## In2Ga3Al3P8 (indium gallium aluminum phosphide) (Pm), Cd_{In} center (site 1 of 2), 1-in-4 replacement
DFT-r2SCAN results
energy of substitution: 1.18 eV

## Cu-Ga-Al compound Cu8GaAl2 (P-1), (100) facet, 10.6 Å thick film
vdW-DF3-opt2 results
vacuum work function: 4.72 eV

## K-Pb-Bi compound KPbBi (P63mc)
HSE03 results
computed band gap: 0.29 eV

## Tl3In2I5 (C2/m), (100) surface, 14.0 Å film
HISS results
remark: doubtful: it includes the strain energy of another functional's geometry
γ_surf: 0.13 J m-2